Computed values

Calculations on a C atom (in CH2O2; bonded to H and 2 O, and to C of the surface) of reacted HCOOH (turned into C2H5O2 (with CH3 from the slab, on Si)) on amorphous SiO2 with 2.1 OSiMe3 and 2.1 OH per nm² (adsorption density 0.69 nm⁻²) with r²SCAN ΔSCF on r²SCAN+rVV10 geometries (remark: not checked against measurements; one small patch, and a learned potential made the glass; the surface is metastable, as it has a lower form; other products may be lower) yield a C 1s CLS (ref. C bonded to H and 2 O in HCOOH gas) of -3.08 eV, an initial-state part of the C 1s shift (relative to C bonded to H and 2 O in gaseous HCOOH) of -1.34 eV and a final-state (screening) part of the C 1s shift (relative to C bonded to H and 2 O in gaseous HCOOH) of -1.74 eV.
With HSE06 ΔSCF on r²SCAN+rVV10 geometries, we obtain for a C atom (bonded to 3 H and Si; one of 3 alike) of intact adsorbed SiMe3(NMe2) on amorphous HfO2 with a surface fluorine density of 6.7 nm⁻² (adsorption density 0.84 nm⁻²) (remark: not checked against measurements; one small patch, and a learned potential made the glass; the surface is metastable, as it has a lower form) a ΔBE(C 1s) vs. C bonded to 3 H and 1 Si in Me3SiNMe2(g) of 0.58 eV.
Calculations on a C atom (in C4H10AlO; bonded to H, O and 2 C) of reacted AlMe2(OiPr) (split into C4H10AlO (on Si) and CH3 (on Si)) on bare Si(100), with buckled dimers (p(2×2)) (coverage 0.85 per nm²) with r²SCAN ΔSCF on r²SCAN+rVV10 geometries (remark: not checked against measurements; other products may be lower; less sure, as electrons probably drifted into a level that the hole pulls down) yield an EB(C 1s) − EB(C 1s of C bonded to H, O and 2 C in gaseous AlMe2(OiPr)) of 0.35 eV and a final-state (screening) part of the C 1s shift (relative to C bonded to H, O and 2 C in gaseous AlMe2(OiPr)) of -1.79 eV.
Calculations on a C atom (in C10H9Ru; bonded to H, 2 C and Ru, and to Ru of the surface) of the adsorbed product of the step RuCp2 → C10H9Ru* + H* (RuCp2 dissociates at a C-H bond of a ring) on Ru(0001) surface with a 1/4 ML p(2×2) oxygen adlayer in hcp hollow sites (adsorption density 0.99 nm⁻²) with r²SCAN ΔSCF on r²SCAN+rVV10 geometries (remark: not checked against measurements; the product may have lower forms) yield a binding-energy shift ΔEB of the C 1s level from that of C bound to H, 2 C and Ru in gaseous Cp2Ru after addition of the adsorbate-free surface's work function φ of -0.54 eV, an initial-state part of the C 1s shift (relative to C bonded to H, 2 C and Ru in gaseous RuCp2, after adding the adsorbate-free surface's work function) of 1.71 eV and a final-state (screening) part of the C 1s shift (relative to C bonded to H, 2 C and Ru in gaseous RuCp2, after adding the adsorbate-free surface's work function) of -2.25 eV.
With r²SCAN ΔSCF on r²SCAN+rVV10 geometries, we obtain for a C atom (in C6H16NSi; bonded to H, N and 2 C; one of 2 alike) of reacted SiH3(NiPr2) (split into C6H16NSi (on Mo) and H (on Mo)) on pristine Mo(110) (adsorption density 0.89 nm⁻²) (remark: not checked against measurements; other products may be lower; the hole is probably overscreened in this small cell; a charge-transfer final state, so the main line may lie higher) a core-level C 1s binding-energy shift (relative to C bonded to H, N and 2 C in gaseous SiH3(NiPr2), after adding the adsorbate-free surface's work function) of -0.68 eV and a final-state (screening) part of the C 1s shift (relative to C bonded to H, N and 2 C in gaseous SiH3(NiPr2), after adding the adsorbate-free surface's work function) of -1.52 eV.
Calculations on a C atom (in C2H6Ga; bonded to 3 H and Ga; one of 2 alike) of reacted GaMe3 (split into C2H6Ga (on F) and CH3 (on Al)) on amorphous Al2O3 with a surface fluorine density of 7.2 nm⁻² (adsorption density 0.90 nm⁻²) with HSE06 ΔSCF on r²SCAN+rVV10 geometries (remark: not checked against measurements; one small patch, and a learned potential made the glass; the surface is metastable, as it has a lower form; other products may be lower) yield a C 1s core-level shift relative to C bonded to 3 H and Ga in gas-phase GaMe3 of 1.37 eV.